Within PBEsol, Si: silicon with 3 O added and 1 Si removed, structure 070cae is found to have an energy from the start of 0.10 eV.
Within PBEsol, HfO2: polar orthorhombic HfO2 with 2 O, 1 Zr and 2 H added, and 1 Hf removed, in charge state +2, structure f937c7 is found to have an energy from the start of -0.97 eV.
Within PBEsol, SiO2: α-quartz with 1 B added, and 1 O and 1 Si removed, in charge state −1, structure c30c66 is found to have an energy from the start of -1.02 eV.
Cu: the Cu(111) surface with 2 Cu and 1 Si added, structure da077e was studied in PBEsol, where its energy from the start equals -0.14 eV.
Al2O3: α-Al2O3 with 1 C, 2 O and 2 H added, and 1 Al removed, in charge state −1, structure e7ac86 was studied in PBEsol, where its energy from the start equals -2.80 eV.
Within PBEsol, ZrO2: monoclinic ZrO2 with 3 C and 1 H added, and 2 O removed, in charge state +1, structure d2bfcf is found to have an energy from the start of -0.22 eV.
SiC: 4H-SiC with 3 C removed, structure d7bedb was studied in PBEsol, where its energy from the start equals 0.36 eV.
GaN: the GaN(10−10) surface with 1 Mg and 1 O added, structure 7d8cf4 was studied in PBEsol, where its energy from the start equals -0.15 eV.
Within PBEsol, TiN: the TiN(001) surface with 2 O and 1 H added, and 1 N removed, structure 1572a4 is found to have an energy from the start of 0.54 eV.
Within PBEsol, MgO: MgO with 1 C and 2 O added, and 2 Mg removed, in charge state −2, structure e60196 is found to have an energy from the start of -2.22 eV.